C2O6SrZn (No. 148) / BEEF-vdW / bulk modulus 80 GPa
CPb2Si5 (No. 35) / PBEsol / density of states within about 0.2 eV of the Fermi level 0.309 states/eV per atom
Al3Mg (No. 139), on the lattice of VAl3 / PBEsol (remark: without LO-TO splitting) / highest zone-center phonon 409 cm⁻¹
PbSe2 (No. 140), at 0.5 GPa / MACE-MPA-0 (machine-learned potential) (remark: without LO-TO splitting) / highest zone-center phonon 206 cm⁻¹
BaGaRh (No. 129) / PBEsol / volume 25.9 Å³ per atom
ClGa (No. 12), +2.4% shear strain between [100] and [010] / HSE06+D3 (remark: without LO-TO splitting) / highest zone-center phonon 321 cm⁻¹
B2BaHfO6 (No. 148) / LMBJ (remark: doubtful) / hole mass (harmonic mean over directions) 3.687 m_e
antiperovskite AsMg3N (No. 221), at 5 GPa / LAK / volume 14.1 Å³ per atom